Formula; System; Functional; Remark; Result
clean Si(001)-(2×1) apart from the reaction site; "reaction GeH2* → GeH* + H* (decomposition of an adsorbed fragment; the group's H moves to a surface Si atom that is bonded to its site) bridging neighbouring atoms of two dimers in one row (Si and Si), lateral cell area of 2.36 nm²"; transition-state theory on RPBE//r2SCAN+rVV10; "r2SCAN+rVV10 missed its lab check on barriers; a state with two lone dangling bonds may have a lower, spin-polarized form"; "log10 of the rate constant of crossing the barrier in s⁻¹ (400 °C) 9.2; log10 of the rate constant of crossing the barrier in s⁻¹ (600 °C) 10.1; log10 of the rate constant of crossing the barrier in s⁻¹ (800 °C) 10.7; log10 of the rate constant of crossing the barrier in s⁻¹ (1000 °C) 11.1"
a-SiO2 with 4.1 OH/nm²; "etch step (*O)SiF3 + HF(g) + HF(g) → *OH + HF(g) + SiF4(g) (HF breaking the last Si-O back bond, with a second HF as the proton's relay; once the site has reacted with 2 HF), initial bond lengths at one Si site: Si–F 1.56, 1.57, 1.57 Å, Si–O 1.60 Å, cell area 1.45 nm²"; transition-state theory on ωB97M-V//r2SCAN+rVV10 with a CCSD(T) cluster correction; "r2SCAN+rVV10 missed its lab check on barriers; a higher saddle may lie on the way; one patch of a glass that a learned potential made; one site of one small amorphous model; the products lie above the transition state; the surface is metastable, as it has a lower form"; "log10 of the rate constant of crossing the barrier in s⁻¹ (from the adsorbed state, 25 °C) -6.3; log10 of the rate constant of crossing the barrier in s⁻¹ (from the adsorbed state, 250 °C) 1.1; log10 of the rate constant of crossing the barrier in s⁻¹ (from the adsorbed state, 600 °C) 4.9"
Si(001)-2x1:H; "reaction Ge2H6(g) + H* → GeH3* + GeH4(g) (exchange with a surface group; the molecule's Ge atom gives one of its own H atoms to the leaving group, and takes the surface's) at a surface Ge atom next to Ge, lateral cell area of 2.36 nm²"; transition-state theory on r2SCAN+rVV10; not checked against measurements; log10 of the rate constant of crossing the barrier in s⁻¹ (from the adsorbed state, 800 °C) 6.5
bare W(110) facet; "reaction WF5* → WF4* + F* (further dissociation; following WF6 → WF5* + F*; the grafted W is bonded to four W of the surface), lateral cell area of 1.13 nm²"; transition-state theory on RPBE//r2SCAN+rVV10; not checked against measurements; "log10 of the rate constant of crossing the barrier in s⁻¹ (100 °C) 7.9; log10 of the rate constant of crossing the barrier in s⁻¹ (200 °C) 8.8; log10 of the rate constant of crossing the barrier in s⁻¹ (300 °C) 9.4; log10 of the rate constant of crossing the barrier in s⁻¹ (400 °C) 9.8"
bare Cu(111) facet; "reaction MoCl4* → MoCl3* + Cl* (further dissociation; following MoCl5 → MoCl4* + Cl*; the grafted Mo is bonded to three Cu of the surface), lateral cell area of 0.88 nm²"; transition-state theory on r2SCAN+rVV10; "not checked against measurements; a lower path may exist; the saddle may be that of another motion"; "log10 of the rate constant of crossing the barrier in s⁻¹ (100 °C) 5.8; log10 of the rate constant of crossing the barrier in s⁻¹ (200 °C) 7.3; log10 of the rate constant of crossing the barrier in s⁻¹ (300 °C) 8.3; log10 of the rate constant of crossing the barrier in s⁻¹ (400 °C) 9.0"
NH2/NH3-terminated AlN(0001) (3:1 ratio, all topmost Al sites occupied); etch step *Al + *NH2 + HF(g) + H2O(g) → *Al-F + H2O(g) + NH3(g) (HF turning NH2 into NH3, with H2O as the proton's relay), 1.00 nm² slab model; transition-state theory on rev-vdW-DF2//r2SCAN+rVV10; "not checked against measurements; the polar slab has an unscreened field"; "log10 of the rate constant of crossing the barrier in s⁻¹ (from an intermediate, 25 °C) -15.3; log10 of the rate constant of crossing the barrier in s⁻¹ (from an intermediate, 250 °C) -3.3; log10 of the rate constant of crossing the barrier in s⁻¹ (from an intermediate, 600 °C) 3.0"
a-AlF3; ligand transfer F* + AlCl(CH3)2 → Cl* + AlF(CH3)2, which hands Cl to a top Al atom (originally bonded to 5 F), A = 1.39 nm² per surface cell; transition-state theory on RPBE//r2SCAN+rVV10; "r2SCAN+rVV10 missed its lab check on barriers; a higher saddle may lie on the way; a lower path may exist; one site of one small amorphous model; the barrier may be largely the molecule's release from another site; the products lie above the transition state"; "log10 of the rate constant of crossing the barrier in s⁻¹ (from the adsorbed state, 150 °C) 2.6; log10 of the rate constant of crossing the barrier in s⁻¹ (from the adsorbed state, 250 °C) 4.6; log10 of the rate constant of crossing the barrier in s⁻¹ (from the adsorbed state, 350 °C) 5.9"
clean Ge(001)-(2×1) surface; reaction AsH2C(CH3)3(g) → AsHC(CH3)3* + H* (dissociative adsorption) at the two atoms of one dimer (bare Ge and bare Ge), lateral cell area of 2.56 nm²; transition-state theory on r2SCAN+rVV10; this method missed its lab check on barriers; "log10 of the rate constant of crossing the barrier in s⁻¹ (from the adsorbed state, 300 °C) 7.1; log10 of the rate constant of crossing the barrier in s⁻¹ (from the adsorbed state, 400 °C) 8.0; log10 of the rate constant of crossing the barrier in s⁻¹ (from the adsorbed state, 500 °C) 8.6"
(110) surface of niobium carrying 4.9 Cl per nm² on the terrace; etch step *NbCl3 + *Cl → NbCl4(g) (the Nb is an adatom, and takes Cl from the terrace), A = 1.23 nm² per surface cell; transition-state theory on RPBE//r2SCAN+rVV10; "not checked against measurements; the products lie above the transition state"; "log10 of the rate constant of crossing the barrier in s⁻¹ (25 °C) -0.1; log10 of the rate constant of crossing the barrier in s⁻¹ (250 °C) 5.6; log10 of the rate constant of crossing the barrier in s⁻¹ (600 °C) 8.6"
GaN(10-10), with one F on each top Ga and one H on each top N; etch step *GaF + *N + HF(g) + H2O(g) → *GaF-F + *N-H + H2O(g) (HF splitting its H-F bond over GaF and N, with H2O as the proton's relay), A = 0.99 nm² per surface cell; transition-state theory on RPBE//r2SCAN+rVV10; not checked against measurements; "log10 of the rate constant of crossing the barrier in s⁻¹ (from the adsorbed state, 25 °C) -38.1; log10 of the rate constant of crossing the barrier in s⁻¹ (from the adsorbed state, 250 °C) -17.0; log10 of the rate constant of crossing the barrier in s⁻¹ (from the adsorbed state, 600 °C) -5.8"
otherwise H-covered 4H-SiC(000-1) with bilayer steps; "reaction C2H5* → H* + C2H4(g) (β-hydride elimination; the group's β H atom goes to the Si atom that bore the alkyl) at two neighbouring atoms of a step's edge (Si-C2H5 and Si-H), 2.62 nm² cell"; transition-state theory on HSE06-D3(BJ)//r2SCAN+rVV10; not checked against measurements; "log10 of the rate constant of crossing the barrier in s⁻¹ (1100 °C) 1.5; log10 of the rate constant of crossing the barrier in s⁻¹ (1350 °C) 3.4; log10 of the rate constant of crossing the barrier in s⁻¹ (1600 °C) 4.8"
NH2/NH-terminated β-Si3N4(0001) (6.0 NH2 nm⁻², 6.0 NH nm⁻²); reaction N-H* + SiH4 → N-SiH3* + H2 (first ligand exchange), lateral cell area of 1.50 nm²; transition-state theory on ωB97M-V//r2SCAN+rVV10; r2SCAN+rVV10 missed its lab check on barriers; "log10 of the rate constant of crossing the barrier in s⁻¹ (from the adsorbed state, 300 °C) -1.7; log10 of the rate constant of crossing the barrier in s⁻¹ (from the adsorbed state, 400 °C) 0.2"
bare Ir(111) facet; "reaction WF5* → WF4* + F* (further dissociation; following WF6 → WF5* + F*; the grafted W is bonded to three Ir of the surface), lateral cell area of 1.02 nm²"; transition-state theory on r2SCAN+rVV10; not checked against measurements; "log10 of the rate constant of crossing the barrier in s⁻¹ (from the start of the path, 100 °C) 9.1; log10 of the rate constant of crossing the barrier in s⁻¹ (from the start of the path, 200 °C) 9.8; log10 of the rate constant of crossing the barrier in s⁻¹ (from the start of the path, 300 °C) 10.3; log10 of the rate constant of crossing the barrier in s⁻¹ (from the start of the path, 400 °C) 10.6"